DFT results

Within BEEF-vdW on rev-vdW-DF2 geometries, an ordered monolayer of the carboxylic acid C13H23F3O2 (R-COOH → RCOO* + ½ H2, R = 12,12,12-trifluorododecyl) on bare Mo(110) substrate (molecular coverage 3.58 nm⁻², 1 per periodic cell) (remark: not checked against measurements; a carboxylate has bent over, and binds through its carbon too) is found to have a ΔE_rxn per molecule (vs uncoated surface + gas, negative if favourable) of -2.67 eV.

Within rev-vdW-DF2, an ordered monolayer of the aminosilane C10H17NSi (O-H* + R-SiMe2(NMe2) → O-SiMe2R* + HNMe2, R = phenyl) on hydroxylated (0001) surface of α-quartz SiO2 (geminal silanols, 9.7 OH/nm²) (molecular coverage 1.95 nm⁻², 2 per periodic cell) (remark: not checked against measurements) is found to have a ΔE_rxn per molecule (vs uncoated surface + gas, negative if favourable) of -0.83 eV and an energy change per unit area on reaction of the gas with the uncoated surface (negative if energy is released) of -1.6 eV/nm².

Within BEEF-vdW on rev-vdW-DF2 geometries, an ordered monolayer of the thiol C7H8S (R-SH → RS* + ½ H2, R = benzyl) on bare Au(111) substrate (molecular coverage 3.43 nm⁻², 1 per periodic cell) (remark: not checked against measurements; without the metal adatoms that real thiolates bind; without the herringbone reconstruction) is found to have a ΔE_rxn per molecule (vs uncoated surface + gas, negative if favourable) of -0.40 eV.

Within r2SCAN+rVV10 on rev-vdW-DF2 geometries, an ordered monolayer of the sulfonic acid C18H38O3S (R-SO3H → RSO3* + H*, R = octadecyl, H* on a surface anion) on bare (001)-oriented monoclinic HfO2 surface (molecular coverage 3.79 nm⁻², 1 per periodic cell) (remark: not checked against measurements) is found to have a ΔE_rxn per molecule (vs uncoated surface + gas, negative if favourable) of -4.69 eV.

An ordered monolayer of the carboxylic acid C19H38O2 (R-COOH → RCOO* + ½ H2, R = octadecyl) on bare W(110) (4.04 molecules per nm², 2 per cell) was studied in rev-vdW-DF2 (remark: not checked against measurements), where its ΔE_rxn per molecule (vs uncoated surface + gas, negative if favourable) equals -3.58 eV, its energy change per unit area on reaction of the gas with the uncoated surface (negative if energy is released) equals -14.5 eV/nm² and its bare-surface work function Φ0 equals 5.06 eV.

Within rev-vdW-DF2, an ordered monolayer of the phosphonic acid C12H27O3P (R-PO(OH)2 → RPO3* + H2, R = dodecyl) on bare TiN(100) (3.74 molecules per nm², 1 per cell) (remark: not checked against measurements) is found to have a ΔE_rxn per molecule (vs uncoated surface + gas, negative if favourable) of -3.60 eV, an energy change per unit area on reaction of the gas with the uncoated surface (negative if energy is released) of -13.5 eV/nm² and a bare-surface work function Φ0 of 3.20 eV.

An ordered monolayer of the carboxylic acid C13H23F3O2 (R-COOH → RCOO* + ½ H2, R = 12,12,12-trifluorododecyl) on bare Cu(111) (3.64 molecules per nm², 1 per cell) was studied in r2SCAN+rVV10 on rev-vdW-DF2 geometries (remark: not checked against measurements), where its ΔE_rxn per molecule (vs uncoated surface + gas, negative if favourable) equals -1.77 eV and its bare-surface work function Φ0 equals 4.95 eV.

An ordered monolayer of the thiol C8H18S (R-SH → RS* + ½ H2, R = octyl) on bare Ta(110) substrate (molecular coverage 3.72 nm⁻², 2 per periodic cell) was studied in optB88-vdW on rev-vdW-DF2 geometries (remark: not checked against measurements), where its ΔE_rxn per molecule (vs uncoated surface + gas, negative if favourable) equals -3.55 eV.

An ordered monolayer of the carboxylic acid C12H24O2 (R-COOH → RCOO* + H*, R = undecyl, H* on a surface anion) on bare Cu2O(111) (3.23 molecules per nm², 1 per cell) was studied in r2SCAN+rVV10 on rev-vdW-DF2 geometries (remark: not checked against measurements; a non-stoichiometric surface may be more stable; protons moved, so the layer isn't quite the equation's product; includes a rearrangement of the surface), where its ΔE_rxn per molecule (vs uncoated surface + gas, negative if favourable) equals -2.40 eV.

An ordered monolayer of the carboxylic acid C19H38O2 (R-COOH → RCOO* + H*, R = octadecyl, H* on a surface anion) on bare (001)-oriented monoclinic WO3 surface (molecular coverage 3.69 nm⁻², 2 per periodic cell) was studied in rev-vdW-DF2 (remark: not checked against measurements; protons moved, so the layer isn't quite the equation's product), where its ΔE_rxn per molecule (vs uncoated surface + gas, negative if favourable) equals -2.76 eV and its energy change per unit area on reaction of the gas with the uncoated surface (negative if energy is released) equals -10.2 eV/nm².

An ordered monolayer of the alkyne C6H10 (R-C≡CH → RCC* + ½ H2, R = butyl) on bare Ru(0001) substrate (molecular coverage 4.54 nm⁻², 2 per periodic cell) was studied in BEEF-vdW on rev-vdW-DF2 geometries (remark: not checked against measurements), where its ΔE_rxn per molecule (vs uncoated surface + gas, negative if favourable) equals -2.08 eV and its bare-surface work function Φ0 equals 5.23 eV.

Within BEEF-vdW on rev-vdW-DF2 geometries, an ordered monolayer of the carboxylic acid C9H18O2 (R-COOH → RCOO* + H*, R = octyl, H* on a surface anion) on alpha-phase Al2O3 with a clean exposed (0001) plane (molecular coverage 3.41 nm⁻², 2 per periodic cell) (remark: not checked against measurements) is found to have a ΔE_rxn per molecule (vs uncoated surface + gas, negative if favourable) of -2.69 eV.

Within optB88-vdW on rev-vdW-DF2 geometries, an ordered monolayer of the thiol C2H6S (R-SH → RS* + H*, R = ethyl, H* on a surface anion) on bare anatase TiO2(101) (2.58 molecules per nm², 1 per cell) (remark: not checked against measurements; protons moved, so the layer isn't quite the equation's product) is found to have a ΔE_rxn per molecule (vs uncoated surface + gas, negative if favourable) of -1.08 eV.

An ordered monolayer of the alkene C20H40 (Ge-H* + R-CH=CH2 → Ge-CH2CH2R*, R = octadecyl) on H:Ge(100)-(2×1) with one Ge–H bond per dimer atom (molecular coverage 3.13 nm⁻², 1 per periodic cell) was studied in BEEF-vdW on rev-vdW-DF2 geometries (remark: not checked against measurements), where its ΔE_rxn per molecule (vs uncoated surface + gas, negative if favourable) equals -2.22 eV.

Within optB88-vdW on rev-vdW-DF2 geometries, an ordered monolayer of the alkyne C10H18 (Si-H* + R-C≡CH → Si-CH=CHR*, R = octyl) on (111)-oriented silicon passivated with one hydrogen atom on each topmost atom (molecular coverage 3.91 nm⁻², 2 per periodic cell) (remark: not checked against measurements) is found to have a ΔE_rxn per molecule (vs uncoated surface + gas, negative if favourable) of -2.91 eV.

Within rev-vdW-DF2, an ordered monolayer of the carboxylic acid C3H6O2 (R-COOH → RCOO* + ½ H2, R = ethyl) on bare Co(0001) substrate (molecular coverage 4.76 nm⁻², 1 per periodic cell) (remark: not checked against measurements) is found to have a ΔE_rxn per molecule (vs uncoated surface + gas, negative if favourable) of -1.18 eV, an energy change per unit area on reaction of the gas with the uncoated surface (negative if energy is released) of -5.6 eV/nm² and a bare-surface work function Φ0 of 5.23 eV.

Within r2SCAN+rVV10 on rev-vdW-DF2 geometries, an ordered monolayer of the thiol C18H38S (R-SH → RS* + H*, R = octadecyl, H* on a surface anion) on bare rutile SnO2(110) (molecular coverage 4.66 nm⁻², 2 per periodic cell) (remark: not checked against measurements; sensitive to the slab's thickness; the slab's gap closes, so charge may pass between its sides) is found to have a ΔE_rxn per molecule (vs uncoated surface + gas, negative if favourable) of -2.89 eV.

An ordered monolayer of the thiol C10H5F17S (R-SH → RS* + H*, R = 1H,1H,2H,2H-perfluorodecyl, H* on a surface anion) on bare wurtzite ZnO(10-10) (2.39 molecules per nm², 2 per cell) was studied in optB88-vdW on rev-vdW-DF2 geometries (remark: not checked against measurements), where its ΔE_rxn per molecule (vs uncoated surface + gas, negative if favourable) equals -3.11 eV.

Within rev-vdW-DF2, an ordered monolayer of the thiol C12H10S (R-SH → RS* + ½ H2, R = biphenyl-4-yl) on bare Pt(111) substrate (molecular coverage 5 nm⁻², 2 per periodic cell) (remark: not checked against measurements) is found to have a ΔE_rxn per molecule (vs uncoated surface + gas, negative if favourable) of -1.68 eV, an energy change per unit area on reaction of the gas with the uncoated surface (negative if energy is released) of -8.4 eV/nm² and a bare-surface work function Φ0 of 5.99 eV.